MgBe2B2 [#164] by DFT (r2SCAN) => magnetic moment per atom 0.00 Bohr magnetons per atom
Fe2PtCu [#123] by DFT (r2SCAN) => formation energy -0.07 eV atom⁻¹
Na4CdO3 [#44] by hybrid DFT (HSE06) => calculated smallest direct gap 2.62 eV
Mo2GaAlB2 [Amm2] by DFT (r2SCAN) => formation energy -0.41 eV atom⁻¹
Li2Al2Si3O10 [#152] by DFT (r2SCAN) => magnetic moment per atom 0.00 Bohr magnetons per atom
rhombohedral aluminum carbide by DFT (r2SCAN) => formation energy -0.22 eV atom⁻¹; vs experiment: formation enthalpy = -51.6 kcal/mol (298 K)
PtBeZn [#63], compare: mixture by BEEF-vdW => E_f (BEEF-vdW) -0.465 eV atom⁻¹, formation energy uncertainty from the BEEF-vdW ensemble 0.071 eV atom⁻¹, ensemble spread of the energy of decomposition into competing phases 13 meV atom⁻¹, ensemble probability of stability against decomposition into its competing phases 0.0 %
SnMoO4 [#198], wavelength: 800 by at 800 nm, r²SCAN carried to HSE06's gap by Miller's rule => highest phase-matchable effective SHG coefficient at 800 nm 0.00 pm/V, nonlinear optical figure of merit d²/n³ for phase matching at 800 nm 0.00 pm²/V², d_powder at 800 nm 0.49 pm/V, d_max at 800 nm for E(2ω) ∥ E(ω) 0.67 pm/V
NiSbTe [P3m1] by DFT (r2SCAN) => magnetic moment per atom 0.00 Bohr magnetons per atom
BaZn3V2O8(OH)2 [#166] by DFT (r2SCAN) => density ρ 4.65 g cm⁻³, energy above the lowest-energy combination of other phases -15 meV atom⁻¹, E_coh per atom 4.90 eV atom⁻¹
Tm(OH)2Cl [#11] by vdW-DF-cx (remark: 4f moments left out) => magnetic moment per atom 0.00 Bohr magnetons per atom
rubidium auride [#194] by DFT (r2SCAN) => formation energy -0.32 eV atom⁻¹
BaUO2F4 [#12] by DFT (r2SCAN) => calculated Kane energy parameter of the lowest vertical band-to-band transition 0.00 eV
CaBe2P2 [P-3m1] by perturbation theory for the dielectric response (r²SCAN) => electronic dielectric constant used for the polaron calculation 8.63
Rh2Ir7C [#164] by DFT (r2SCAN) => density ρ 19.45 g cm⁻³, E_coh per atom 6.67 eV atom⁻¹, density of states at the Fermi level 0.877 per eV per atom
TlCu3O2 [#164] by DFT (r2SCAN) => effective mass of electrons 0.60 m0
CrSeCl [#59] by DFT (r2SCAN) => formation energy -1.14 eV atom⁻¹
Li3PtSi [R3m] by DFT (PBEsol) => density ρ 6.00 g cm⁻³, density of states at the Fermi level 0.17 per eV per atom
zinc germanate [#55] by DFT (r2SCAN) => maximum eigenvalue of the hole effective-mass tensor 17.255 m0, separation ΔE between the top valence band and the next lower band at the hole band edge 0.05 eV
tetragonal platinum(II) sulfide by DFT (r2SCAN) => high-frequency dielectric constant 12.83, frequency of the lowest Γ-point optical mode 109 1/cm, frequency of the highest optical mode at the Γ point (LO–TO splitting included) 474 1/cm
CdZnCl4 [#82] by hybrid DFT (HSE06) => calculated smallest direct gap 4.98 eV
K3Lu(BO3)2 [#62] by r²SCAN, quasi-harmonic to first order => average linear CTE at 300 K (r2SCAN) 17.4 10⁻⁶/K, thermodynamic Gruneisen parameter γth at T = 300 K from the r2SCAN meta-GGA 1.56, isochoric temperature derivative of pressure at 300 K from r2SCAN 3.28 MPa/K, linear thermal expansion coefficient along the a axis at 300 K (r2SCAN) 28.3 10⁻⁶/K, r2SCAN b-axis CTE at 300 K -2.6 10⁻⁶/K, αc (300 K, r²SCAN) 26.5 10⁻⁶/K
RaCu6Sn2 [#123] by DFT (r2SCAN) => magnetic moment per atom 0.00 Bohr magnetons per atom
BaCaNb4O8 [#28] by DFT (r2SCAN) => density ρ 5.98 g cm⁻³, energy above the lowest-energy combination of other phases 23 meV atom⁻¹, E_coh per atom 6.64 eV atom⁻¹
CaPtGe3 [#107] by DFT (r2SCAN) => density ρ 7.60 g cm⁻³, energy above the lowest-energy combination of other phases 38 meV atom⁻¹, E_coh per atom 4.47 eV atom⁻¹, density of states at the Fermi level 0.28 per eV per atom
Sr3OI4 [#2] by r²SCAN+rVV10 => V/N 34.5 Å^3/atom
Na5As2H [#36] by r²SCAN with independent particles and r²SCAN's gap, at long wavelengths => independent-particle birefringence Δn in the long-wavelength limit 0.120, index of refraction n(λ → ∞) at the independent-particle level 2.47
Ba2HfPoO6 [R-3] by r²SCAN, averaged at 300 K => average effective mass of holes 0.49 m0
Pd3As [#82] by r²SCAN, from the Fermi surface => mean plasma energy ħω_p 2.62 eV
Cs2TaO3F [#107] by hybrid DFT (HSE06) => calculated smallest direct gap 4.55 eV, calculated band gap with SOC 3.69 eV
Ca2PdSiC6 [#187], wavelength: 633, thickness: 10 by DFT (PBEsol) => colour coordinate b* 27, CIE 1976 a,b chroma 27, solar absorptance αs (flat surface) 44 %, visible light transmittance of a film 10 nm thick 61 %, bandwidth of hyperbolic dispersion 0.80 eV, reflectance difference between polarizations at 633 nm 41 points
potassium metavanadate [#57] by DFT (r2SCAN) => high-frequency dielectric constant 3.15, frequency of the lowest-lying optical mode 43 1/cm, frequency of the highest optical mode at the Γ point (LO–TO splitting included) 1017 1/cm, wavenumber span over which the real part of the dielectric function ε1 is negative, within 770 to 1250 cm⁻¹ 0 1/cm